Calculated properties

Calculations on the recoil ejection of InF from the surface of fluorinated bixbyite In2O3(111), with 10.1 F per nm² (outward-normal kick to the whole InF group incl. shared ligands, 2 In-O, 3 In-F and 1 F-In bonds to the surface, In 1.32 Å below the highest atom, 1.78 nm² cell, 0 K) with r2SCAN molecular dynamics (remark: not checked against measurements) yield an estimated final outward KE of escaped InF4 following a recoil of 12.42 eV of 0.57 eV, an estimated final outward KE of escaped InF4 following a recoil of 13.1 eV of 0.98 eV and an estimated final outward KE of escaped InF4 following a recoil of 13.82 eV of 0.31 eV.
With rev-vdW-DF2, we obtain for the reaction HCl* → Cl* + H* on Si-terminated NbSi2(10-12) precovered with 13.7 O per nm² (1.53 nm² of surface per periodic cell) (remark: not checked against measurements; the surface itself rearranges; the layer rearranges into a lower form than its reference; an adsorbed state may be short-lived; only a state on top of the layer, and a chemisorbed one may have been missed; the layer has a lower arrangement that the search missed; may include a further rebuilding of the surface) a surface reaction energy ΔE, each adsorbate in its own cell of -2.20 eV.
Calculations on a C atom (bonded to 2 H, N and C) of intact adsorbed HNEtMe on bare Rh(111) (coverage 1.01 per nm²) with PBEsol ΔSCF on r2SCAN+rVV10 geometries (remark: not checked against measurements) yield a core-level C 1s binding-energy shift (relative to C bonded to 2 H, N and C in gaseous HNEtMe, after adding the adsorbate-free surface's work function) of -0.48 eV.
Calculations on Ru(cyclo-CCHCHCHCH)(C2H5)(CO)2* → Ru(C2H5)(CO)2* + cyclo-CCHCHCHCH* on Ru(10-15) with harmonic transition-state theory on optB88-vdW//rev-vdW-DF2 (remark: the same calculation in rev-vdW-DF2 missed its lab check on barriers; an adsorbate's ring lies on the surface, and has nearly left its metal) yield a base-10 logarithm of the forward reaction rate constant in s⁻¹ at 200 °C of 7.0, a base-10 logarithm of the forward reaction rate constant in s⁻¹ at 300 °C of 8.2 and a base-10 logarithm of the forward reaction rate constant in s⁻¹ at 400 °C of 9.0.
Calculations on the gas-phase protolysis Pt(MeCp)(CH3)3 + H2O2 → Pt(MeCp)(CH3)2(OOH) + CH4 with ωB97X-D3(BJ) yield a ΔS_rxn at 298 K and 1 bar of -30.4 J/(mol K).
Calculations on the indium recoil atom in ordered In0.5Ga0.5As (ZB with CuAu ordering, 4 As nearest neighbours, 144-atom cell, 0 K, PKA direction [-0.48 -0.73 1], 14° off the nearest-neighbour bond, straight-line miss distance 0.6 Å at the As atom 2.5 Å ahead, single run at 10.9 eV) with r2SCAN molecular dynamics yield a primary knock-on atom (PKA) kinetic energy E_k at a simulation time of 76.12 fs of 0.56 eV, a primary knock-on atom (PKA) kinetic energy E_k at a simulation time of 113.61 fs of 0.39 eV, a primary knock-on atom (PKA) kinetic energy E_k at a simulation time of 166.11 fs of 0.05 eV, a primary knock-on atom (PKA) kinetic energy E_k at a simulation time of 248.61 fs of 0.33 eV, a primary knock-on atom (PKA) kinetic energy E_k at a simulation time of 376.11 fs of 0.21 eV and a primary knock-on atom (PKA) kinetic energy E_k at a simulation time of 556.11 fs of 0.29 eV.
Calculations on a shorted capacitor of polar (Pca21) ZrO2 (001) between W(110) electrodes (8 cation planes thick, bcc W strained to fit the film, abrupt single-domain model, polarization counted from cubic fluorite, with 1/2 F added for each outermost cation at its top interface, at the bottom electrode) with TASK on r2SCAN+rVV10 geometries (remark: the same calculation in r2SCAN+rVV10 missed its lab check; includes any change in the interface's bonding) yield a change in the interfacial barrier E_C − E_F on ferroelectric switching (P away from minus toward the electrode) of -0.34 eV.
Calculations on a single Cu adatom on Al(111) with Pb in a quarter of its top layer with transition-state theory on PBEsol with r2SCAN+rVV10's prefactor (remark: not checked against measurements; the adatom is metastable, as it's lower once it enters or rearranges the surface; the added element's arrangement is assumed) yield a hopping rate per path in the easiest direction at 25 °C of 2.0 s⁻¹, a hopping rate per path in the easiest direction at 100 °C of 600 s⁻¹, a hopping rate per path in the easiest direction at 250 °C of 390000 s⁻¹ and a hopping rate per path in the easiest direction at 400 °C of 1.4e+07 s⁻¹.
Calculations on In_Hf near the a-HfO2/a-InGa3Zn2O8 interface (2.2 Å deep in the a-HfO2 layer measured from interface 2, bonded to 6 O) with HISS (remark: one site in one model; a metastable level in HSE06; the same calculation in HSE06 missed its lab check) yield an E(0/-1) − E_V, with E_V of amorphous InGa3Zn2O8 of 1.43 eV.
With DFT (r2SCAN), we obtain for an O atom (bonded to 2 Ga and 1 Zn; 2.45 Å from the defect) at an O vacancy holding two H (charge +2; as one H on metal and a hydroxyl; the missing O was bonded to 2 Ga and 1 Zn; nearest metals Ga at 1.7 Å, Ga at 1.9 Å, Zn at 2.3 Å, Zn at 2.7 Å and Ga at 3.4 Å) in amorphous GaZnO_x (Ga/Zn = 1/1) (remark: not checked against measurements; a learned potential made the glass; without the cell's charged background, about 0.2 eV higher per unit of positive charge; with the core hole its sign may differ) an initial-state O 1s core-level shift (CLS) from the mean O binding energy in the defect-free film of -0.18 eV and an initial-state ΔBE(O 1s) vs. the same atom without the defect of 0.13 eV.
Calculations on an O atom (neighbours Ga at 1.93 Å (which has 4 O), Ga at 1.95 Å (3 O), Zn at 2.01 Å (4 O), In at 2.55 Å (6 O); 3.16 Å from the defect) at interstitial H (charge -1; as H on metal; nearest metals Ga at 1.6 Å, Ga at 1.9 Å, Zn at 3.1 Å, In at 3.1 Å and Ga at 3.4 Å) in a-In–Ga–Zn–O with cation ratio In:Ga:Zn = 2:1:2 with LAK on r2SCAN geometries (remark: such values missed their lab check; a learned potential made the glass; usually not the lowest form at this charge; includes a lasting rearrangement of the glass) yield an electric quadrupole coupling constant C_Q of the O-17 nucleus of 4.57 MHz and an EFG asymmetry parameter η of 0.14.
With hybrid DFT (HSE06), we obtain for a Ga substitutional paired with Cr at an interstitial site (Ga_Si–Cr_i) in Si (charge 0, spin 5/2, about C3v symmetry, nucleus: Ga with 4 Si at 2.33 to 2.47 Å and 1 Cr at 2.51 Å, part of the defect, 2.51 Å from the atom with the most spin) a Voronoi spin population of the atom of 0.060 electrons, a local s-channel spin population (PAW-sphere projection) of -0.006 electrons, a PAW-sphere p spin population of the atom of 0.026 electrons and an integrated d spin density inside the atomic PAW sphere of 0.014 electrons.
Calculations on gaseous Hf(GeH3)(NMe2)3 (name: tris(dimethylamido)(germyl)hafnium) with ωB97M-V//ωB97X-D3(BJ) (remark: not checked against measurements; the ion is at best metastable; a dipole-bound anion wouldn't show in this basis) yield an AEA of -0.22 eV.
With DFT (r2SCAN), we obtain for an O atom (bonded to 2 In and 1 Ga; 2.47 Å from the defect) at an O vacancy (charge 0; the missing O was bonded to 3 Ga; nearest metals Ga at 1.5 Å, Ga at 1.6 Å, Ga at 2.4 Å, In at 3.4 Å and Ga at 3.4 Å) in amorphous In-Ga oxide (In:Ga = 1:1) (remark: not checked against measurements; a learned potential made the glass; with the core hole its sign may differ) an initial-state O 1s core-level shift (CLS) from the mean O binding energy in the defect-free film of -0.14 eV and an initial-state ΔBE(O 1s) vs. the same atom without the defect of 0.22 eV.
Calculations on an N atom (bonded to 2 C and Ta; N-C 1.46 Å, N-Ta 2.04 Å; one of 3 alike) of intact adsorbed Ta(NMe2)5 on clean Si-Co-Si trilayer-terminated CoSi2(111) (at a coverage of 0.91/nm²) with r2SCAN ΔSCF on r2SCAN+rVV10 geometries (remark: not checked against measurements; at best metastable, as a reacted form is lower) yield an initial-state part of the N 1s shift (relative to N bonded to 2 C and Ta in gaseous Ta(NMe2)5, a mean over 5 such atoms, after adding the adsorbate-free surface's work function) of 2.19 eV.
Calculations on the aqueous oxidation of the Si-Si bond of SiHF-Si on an edge of a ten-atom cage cut from silicon and capped with H, as on a (100) face (a cluster model of silicon) by peracetic acid with HF (3 further explicit waters, etchant at 1 mol/L, its parts already together, an alternative to the lowest path found, one-step oxidation) with r2SCAN-D4/SMD//B3LYP-D4 (remark: this method missed its lab check) yield a Gibbs free energy barrier at 25 °C (largest rise from the reactants or any preceding minimum) of 50.2 kJ mol⁻¹.
Calculations on a surface Ti atom (bonded to 9 Ti, and to O and C of the adsorbate; level with the adsorbate-free surface's top heavy atom; one of 3 alike) beside reacted acetic acid (split into C2H3O (on Ti) and OH (on Ti)) on pristine titanium (0001) substrate (at a coverage of 0.84/nm²) with r2SCAN+rVV10 (remark: other products may be lower) yield a length of the shortest titanium–titanium bond of 2.77 Å, a longest Ti–Ti bond of 3.04 Å, a bond length between surface Ti and adsorbate O of 2.11 Å and a bond length between surface Ti and adsorbate C of 2.22 Å.
Calculations on the etch step XeF2(g) → 2 F (each on 1 Ta) + Xe (on 1 Ta) (XeF2 breaking its Xe-F bond) on clean (100) surface of TaC (simulation cell with a 1.29 nm² cross-section parallel to the surface) with rev-vdW-DF2//r2SCAN+rVV10 (remark: not checked against measurements) yield an E(product) − E(separated reactants) of -7.31 eV.
With LAK on r2SCAN geometries, we obtain for SrTiO3 in the cubic Pm-3m structure with 12.5% of the Ti atoms replaced by Ta (2.1×10²¹ cm⁻³) (non-SOC calculation, ordered array of neutral impurities, host at its undoped r2SCAN lattice constants) (remark: the same calculation in HSE06 missed its lab check; forms that distort the whole host were lower) a Drude effective mass of the dopant-free host with as many conduction electrons, modelled with rigid bands of 0.818 m_e and an unscreened plasma energy of the undoped host in the rigid-band approximation at the same electron concentration of 1.88 eV.
With r2SCAN+rVV10//rev-vdW-DF2, we obtain for CH3CH2OH* → CH3CHOH* + H* on Ir(111) precovered with 7.8 Cl/nm² (1.03 nm² of surface per periodic cell) (remark: the same calculation in rev-vdW-DF2 missed its lab check on clean surfaces' barriers; the layer rearranges into a higher form than its reference, and a lower one may exist; the search may have missed a lower arrangement of the layer; the barrier may be too low, as DFT didn't follow the whole path) an activation energy (E_a) relative to the adsorbed reactant state of 1.17 eV.
With PBEsol on rescaled RPBE geometries, we obtain for one fluorine atom captured by a single vacancy in hexagonal Co (P63/mmc) (ferromagnetic state, F–Co coordination number 9) (remark: not checked against measurements) an E_b of interstitial F to the vacancy (no ZPE, E_b > 0 for attraction) of 3.07 eV and a F–vacancy binding energy (relative to interstitial F, positive for attraction, including RPBE zero-point energy) of 3.10 eV.
Calculations on a Lu dopant on a Hf site paired with a Ta dopant on a Hf site (Lu_Hf–Ta_Hf) in m-HfO2 (charge -1, spin 1/2, about C1 symmetry, nucleus: Hf with 7 O at 2.04 to 2.24 Å, 3.41 Å from the atom with the most spin) with DD-PBE0 on HSE06 geometries (remark: hardly checked against measurements for such a metal; the isotropic part lacks core polarization) yield an isotropic hyperfine coupling constant of ¹⁷⁷Hf of 21.3 MHz and a ¹⁷⁷Hf anisotropic hyperfine parameter b (A∥ = a + 2b) of -0.39 MHz.
Calculations on a surface Mo atom (bonded to 2 O and 10 Mo, and to O of the adsorbate; 1.0 Å below the adsorbate-free surface's top heavy atom) beside reacted Hf(OtBu)4 (split into C12H27HfO3 (on O) and C4H9O (on Mo)) on Mo(110)-(2×1)-O (θ = 1/2, 3-fold hollow sites) (at a coverage of 0.55/nm²) with r2SCAN ΔSCF on r2SCAN+rVV10 geometries (remark: its lab check passed, but had no case like this; other products may be lower) yield a Mo 3d5/2 binding energy (referenced to the Fermi level, calibrated to one measured line) of 228.47 eV, a XPS chemical shift of Mo 3d5/2 from the substrate component of 0.57 eV, a Mo 3d5/2 core-level shift excluding final-state screening, relative to the same line of the substrate of 0.66 eV and a core-hole screening contribution to the Mo 3d5/2 BE shift relative to the substrate signal of -0.09 eV.
Calculations on AlH3* → AlH2* + H* on the Al-terminated D0₂₃ ZrAl3(110) surface with optB88-vdW//rev-vdW-DF2 (remark: the same calculation in rev-vdW-DF2 missed its lab check) yield an activation energy (E_a) relative to the adsorbed reactant state of 0.37 eV and a transition-state energy relative to the gas-phase reactant of -1.74 eV.
With HSE06 on r2SCAN geometries, we obtain for an O atom (bonded to 2 Ga and 1 Zn; 3.65 Å from the defect) at interstitial H (charge -1; as a hydroxyl; nearest metals Ga at 2.4 Å, Ga at 2.6 Å, Zn at 2.7 Å, Ga at 3.0 Å and Ga at 3.2 Å) in amorphous GaZnO_x (Ga/Zn = 5/1) (remark: such values missed their lab check; a learned potential made the glass; metals trap two of the electrons; includes a lasting rearrangement of the glass) an electric quadrupole coupling constant C_Q of the O-17 nucleus of 5.56 MHz.
Calculations on a Ni dopant on a Ti site (Ni_Ti) in anatase O2Ti (I41/amd) (net magnetization 1 μB (q = -1), 2 μB (q = -2)) with DD-r2SCAN + one-dimensional multiphonon theory with HSE06 coupling (remark: other routes probably dominate; depends on where the coupling is taken; such values missed their lab check badly, and real capture can be far faster) yield a direct multiphonon electron capture cross-section at room temperature, charge state -1 of 3.2e-20 cm².
With DFT (PBEsol), we obtain for interstitial O hopping along the (131) twin boundary in C54-type TiSi2 (a < b < c) (remark: not checked against measurements) a migration activation energy E_a,m parallel to [10-1] of 1.39 eV, an in-plane diffusion barrier ⊥ [10-1] of 1.57 eV, a lowest-direction migration energy relative to bulk of 1.04 eV and a migration barrier in the easiest direction minus the bulk's, plus the segregation energy of -0.14 eV.
With ωB97M-V/SMD//B3LYP-D4, we obtain for the aqueous cleavage of the Hf-N bond of Hf(OH)3-NH2 (a cluster model of the oxidised surface of a nitride of Hf) by F⁻ (3 further explicit waters, etchant at 1 mol/L, a path on which the metal first binds the new group) (remark: this method missed its lab check; includes the metal's uptake of water; the metal may hold too few waters) a free energy of the pre-reaction complex with respect to the isolated reactants at 25 °C of -99.1 kJ mol⁻¹, a G(TS1) − G(separated reactants) for Hf–F formation at 25 °C of -70.4 kJ mol⁻¹, a Gibbs energy with respect to the infinitely separated reactants of the intermediate with the bond intact and a new group other than water coordinated to the metal at 25 °C of -136.2 kJ mol⁻¹, a ΔG(isolated reactants → transition state 2) for cleavage of the Hf–N bond at 25 °C of -90.3 kJ mol⁻¹ and a Gibbs energy ΔG of the post-reactive complex relative to the reactants at infinite separation (25 °C) of -119.3 kJ mol⁻¹.
Calculations on the aqueous reaction of OH⁻ and N(CH3)4⁺ with Si(NH2)(OH)2-NHSiH3 (a model cluster for Si3N4) that breaks the Si–N bond (3 more waters included explicitly, 1 mol dm⁻³ etchant with its components already associated, proceeds associatively) with ωB97M-V/C-PCM//B3LYP-D4 (remark: this method missed its lab check; probably overstates the barrier, as another protonated group would leave first; ωB97M-V's Si-N barriers are far below those from measured etch rates) yield a Gibbs free energy barrier at 25 °C (largest rise from the reactants or any preceding minimum) of 67.1 kJ mol⁻¹ and a per-bond log10 TST rate (rate in s⁻¹) for 1 M preassociated etchant at T = 25 °C of 1.0.
Calculations on a Si dopant on an As site paired with H at an interstitial site (Si_As–H_i) in cubic AsB (most stable configuration of each charge state) with hybrid DFT (HSE06) (remark: not checked against measurements) yield a hydrostatic strain-induced shift in formation energy for charge state q = 0 at ΔV/V = -1.5% of 59 meV, a hydrostatic strain-induced shift in formation energy for charge state q = 0 at ΔV/V = +1.5% of -61 meV, a change in defect formation energy at -2% biaxial strain in the (001) plane, most favorable orientation, charge state 0 of 90 meV, a ΔE_form (-1% strain, uniaxial stress ∥ [110], q = 0, most stable orientation) of 7 meV and a ΔE_form (+1% strain, uniaxial stress ∥ [110], q = 0, most stable orientation) of -61 meV.
Calculations on an O atom (bonded to 1 Ga and 3 Zn at 1.85 to 2.14 Å) in amorphous GaZnO_x (Ga/Zn = 1/5) (undefected host, quenched structure no. 6) with r2SCAN with semicore states (remark: such values missed their lab check; a learned potential made the glass) yield an electric quadrupole coupling constant C_Q of the O-17 nucleus of -3.41 MHz.
Calculations on gaseous WCl5(OMe2) (name: pentachloro(dimethyl ether)tungsten) with G0W0@ωB97X-D3(BJ)//ωB97X-D3(BJ) (remark: not checked against measurements) yield a vertical ionization energy from occupied level 25 (counted from the HOMO, degenerate levels as one) of 25.3 eV and a vertical ionization energy from occupied level 26 (counted from the HOMO, degenerate levels as one) of 33.7 eV.